Calculated properties

When a magnesium monovacancy (v<sub>Mg</sub>) in beta-V<sub>2</sub>Mg<sub>2</sub>O<sub>7</sub> (2i position, fractional coordinates 0.01, 0.29, 0.08) is calculated with r2SCAN with HSE06 band edges, the number of unpaired electrons per defect of charge 0 is 0.00.

When CrMn2B4 [Immm] is calculated with r2SCAN with spin–orbit coupling, the orbital magnetic moment of manganese with spins along the a axis is 0.014 μ_B and the orbital magnetic moment of manganese with spins along the b axis is 0.015 μ_B.